With DFT (r2SCAN), we obtain for AuBa2Rh3Sn4 in P-4m2 a wavelength (dip in reflectance) of 720 nm and a reflectance (dip in reflectance) of 57 %.
With DFT (r2SCAN), we obtain for ScTaP2 in R3m a wavelength (dip in reflectance) of 450 nm and a reflectance (dip in reflectance) of 40 %.
Calculations on PtRh5Te8 in F-43m with DFT (r2SCAN) yield a wavelength (dip in reflectance) of 460 nm and a reflectance (dip in reflectance) of 44 %.
With DFT (r2SCAN), we obtain for CoCrV2 in P4/mmm a wavelength (dip in reflectance) of 670 nm and a reflectance (dip in reflectance) of 53 %.